Simulation summary

LiLaCdSb2 (space group Cmc2_1)
functional: HSE
calculated direct band gap: 0.08 eV